First-principles data

formula & symmetry & lab value & theory & result \\
\hline
GaO$_{3}$V & P$\bar{1}$ & - & r2SCAN+U & largest atomic magnetic moment 1.50 μ_B; μ$_{0M}$ 0.00 T; E(lowest non-FM order) − E(FM) -12 meV per magnetic atom \\
rubidium hexafluorohafnate & P$\bar{3}$m1 & - & DFT (r2SCAN) & formation enthalpy -3.7 eV atom⁻¹ \\
germanium monosulfide & Pnma & GeS (orthorhombic, Pnma): formation enthalpy -69 kJ/mol & r2SCAN+D4 & formation enthalpy -0.3 eV atom⁻¹ \\
Ca$_{4}$I$_{12}$LiNaRb$_{2}$ & C2/m & - & r2SCAN+rVV10 & compression modulus 14 GPa \\
tantalum pentoxide & Pmmn & Ta2O5 (phase not stated): density 7.93 g/cm³ (298 K), cohesive energy 7.16 eV per atom (atomization enthalpy at 298 K, from measured heats, thermochemical cycle) & DFT (r2SCAN) & volumetric mass density 7.59 g/cm3; energy above the convex hull of competing phases 14 meV per atom; E$_{coh}$ per atom 7.38 eV atom⁻¹ \\
In$_{6}$Rh$_{5}$ & Immm & - & DFT (r2SCAN) & atomic volume 18 Å3/atom \\
beta-lead(II) oxide & Pbcm & - & vdW-DF3-opt2 & area-normalized exfoliation energy 18.1 meV/Å^2; isolated-layer ionization energy IE (work function if metallic) 4.98 eV; net magnetic moment per unit area of a freestanding monolayer 0 μB per nm²; computed offset of the lowest direct gap above the band gap E$_{g}$ in a free-standing single layer 0.05 eV; computed E$_{g}$(monolayer) − E$_{g}$(bulk) 0.62 eV \\
HfNi$_{4}$P$_{4}$ & P4/mmm & - & DFT (r2SCAN) & magnetization M 0.0 μ_B/atom \\